DFT results

MgO(100) (clean surface), N atom (bonded to 2 C and Si, and to Mg of the surface; one of 2 alike) of intact adsorbed SiMe2(NMe2)2, surface concentration Γ = 0.71 nm⁻² by r²SCAN+rVV10 -> bond length d(N-C) 1.48 Å, bond length d(N-Si) 1.78 Å, d(N–Mg_surf) 2.47 Å, vertical distance above the highest heavy atom of the adsorbate-free surface 2.6 Å
adsorbate-free α-quartz SiO2(0001) closed by ≡Si-O-Si≡ bridges, band of the rock of CH3 bonded to N (the 3rd highest in wavenumber of 4 such; one mode per cell) at the reacting site after the step SiMe3(NMe2) → SiMe3* + NMe2*, A_cell = 1.4 nm² by r²SCAN+rVV10 (remark: not checked against measurements; the product may have lower forms) -> per-cell infrared absorption intensity for light polarized normal to the surface 0.0 km/mol